According to SevenNet-0 (machine-learned potential), MgCd2Zn5S8 (magnesium cadmium zinc sulfide) (No. 156) has a lowest Γ-point phonon frequency excluding acoustic modes (imaginary reported as negative) of 25.01 cm⁻¹.